{"compound": "Ga2O10Pd7", "space_group": "P2/m", "system": "gap: HSE06, wavelength: 227, period: 118, width: 35, height: 176", "method": "r2SCAN, with independent particles", "real part of the film's complex refractive index at 227 nm": 2.33, "imaginary refractive index k of the film at 227 nm": 1.17}